compound  symmetry  functional  ΔEf [eV atom⁻¹]
TiTa2AlB4  P63/mmc  r2SCAN  -0.8
GdY17Ga6O36  Cm  r2SCAN  -3.4
AgMg26Se26At  R3m  HSEsol  -1.3
thallium indium sulfide  I-42d, no. 122  r2SCAN+rVV10  -0.6